First-principles data

DFT (r2SCAN) predicts that RbKCuVTe4 (P2/c) has an ε_elec from r2SCAN of 8.04.
r²SCAN+D4 gives BPO4NH3 (P3) a volume of 9.3 A^3/atom.
r²SCAN+U gives NaNiAsO4 (R-3) a maximum local magnetic moment of 1.71 Bohr magnetons, a saturation magnetisation μ_0M_s of 0.00 T and a FM stabilisation energy against the most favourable competing order of -4 meV per magnetic atom.
r²SCAN+rVV10 predicts that Bi3Sb2Br2F13 (Cc) has a shear modulus of 20 GPa and a Young's modulus of 49 GPa.
DFT (r2SCAN) predicts that ScZrCo2Si2 (P2_1/m) has a net spin moment of 0.00 Bohr magnetons per atom.
hybrid DFT (HSE06) gives ZnBeF4 (P3_121) a calculated energy gap of 7.98 eV.
the study of a defect (r²SCAN+rVV10, against HSE06's band edges) predicts that interstitial H in AgAu2TaTe4 (Pma2) has a defect formation enthalpy at mid-gap E_F under the growth conditions most favourable to the defect of 1.13 eV.
DFT (r2SCAN) gives MnFe3BTe2Cl2 (P3m1) a ΔE_f of -0.52 eV/atom.
r²SCAN+rVV10 gives Nb6Hg2Zn (I4/mmm) a shear modulus of 49 GPa and a Young's modulus of 131 GPa.
DFT (r2SCAN) predicts that Li2CaO2 (P-3m1) has a theoretical density of 2.74 g/cm³, an energy above the convex hull of competing phases of 24 meV atom⁻¹ and an atomization energy per atom of 4.63 eV/atom.
r²SCAN+rVV10 predicts that RbTm5TeS7 (Cm) has a B_0 of 47 GPa.
DFT (r2SCAN) predicts that Th5Pd2Au (I4/mcm) has a net spin moment of 0.00 Bohr magnetons per atom.
DFT (r2SCAN) gives Zr36Ga18N19 (P-6m2) a theoretical density of 6.85 g/cm³, an atomization energy per atom of 6.01 eV/atom and a D(E_F) of 0.317 per eV per atom.
DFT (r2SCAN) predicts that a Zr2CO(101) slab (I4_1/amd) has a work function φ of 2.26 eV.
DFT (r2SCAN) predicts that Hf2Ru5Ga2 (P-3m1) has a B_0 of 214 GPa.
DFT (r2SCAN) gives LuNi (Pm-3m) a theoretical density of 11.07 g/cm³, an energy above the convex hull of competing phases of 33 meV atom⁻¹, an atomization energy per atom of 4.91 eV/atom and a D(E_F) of 0.61 per eV per atom.
r²SCAN+rVV10 predicts that LiAlC (Pnma) has a theoretical density of 2.55 g/cm³, an energy above the convex hull of competing phases of -64 meV atom⁻¹ and an atomization energy per atom of 4.59 eV/atom.
r²SCAN+D4 predicts that Bi2SeS2 (Pnma) has a shear modulus of 17 GPa and a Young's modulus of 43 GPa.
DD-RSH-CAM with spin-orbit coupling gives Sn3O4F4 (P-4m2) a calculated energy gap of 5.84 eV.
RPBE gives a δ-WN(0001) slab (P-6m2) an adsorption energy of atomic hydrogen at the GGA-RPBE level of -0.41 eV.
r²SCAN+rVV10 gives TiZnAl5As7 (P1) a B_0 of 75 GPa.
DFT (r2SCAN) predicts that BaCaCo2Si2 (Pmma) has a net spin moment of 0.00 Bohr magnetons per atom.
DFT (r2SCAN) predicts that Bi4Ge3O12 (I-43d) has a B_0 of 57 GPa.
When SrCN2 (phase not stated) is measured, the formation enthalpy is -72.5 kcal/mol (298 K). DFT (r2SCAN) predicts that SrCN2 (Pnnm) has a ΔE_f of -0.98 eV/atom.
DFT (r2SCAN) predicts that a Sm5Pt2Sb(102) slab (I4/mcm) has a specific surface energy of 1.01 J/m^2.
r²SCAN+rVV10 gives Sc4As3Te (Pm-3m) a net spin moment of 0.00 Bohr magnetons per atom.
GW (G0W0@r²SCAN) gives ThTe2 (P-3m1) (start: r²SCAN) a calculated energy gap of 2.13 eV.
DFT (r2SCAN) predicts that Ca4In2Te5 (P-3m1) has a volume of 33.5 A^3/atom.
DFT (r2SCAN) gives MgZnPN3 (Cc) a ΔE_f of -0.84 eV/atom.
In experiments on NbC (Fm-3m), the bulk modulus is 300 GPa (ultrasonic). r²SCAN, Reuss's bound at 300 K gives rocksalt NbC a r2SCAN Reuss-averaged bulk modulus at 300 K of 300.8 GPa.
r²SCAN+U predicts that Cs3Mo3(PO4)(SO4)5 (P1) has a volume of 16.0 A^3/atom.
DFT (r2SCAN) predicts that Ti5C4As (P63/mmc) has a B_0 of 222 GPa.